DFT results

| Compound | Symmetry | Theory | Calculated band gap [eV] |
|---|---|---|---|
| InAl<sub>3</sub>AsPSb<sub>2</sub> | Cm, No. 8 | hybrid DFT (HSE06) | 1.18 |
| bismuth vanadium tetraoxide | C2, No. 5 | DFT-PBEsol | 2.75 |